According to LDA, GeHfNi(010) [Pnma, #62] (3.8 Å film) has a workfunction of 4.64 eV. According to PBEsol, Ga3La(010) [C2/m, #12] (10.6 Å film) has a workfunction of 3.79 eV.